Simulation summary

ordered Zr0.5Ti0.5Pd in P4/mmm, no. 123 by LDA => density of states within about 0.2 eV of the Fermi level 0.939 states/eV per atom, mean Fermi velocity 3.658 10⁵ m/s